DFT results

HCl-modified (0.7 nm⁻²) reconstructed a-SiO₂ surface with free OH, recoil ejection of Cl from the surface, outward normal impulse on the chlorine atom, bound to 1 surface silicon atom and recessed 0.33 Å from the highest atom, recoil energy 6.906 eV, one trajectory in a 1.45 nm² cell at 0 K by r²SCAN molecular dynamics (remark: a learned potential made the glass) -> change in potential energy ΔU at t = 104.74 fs 5.45 eV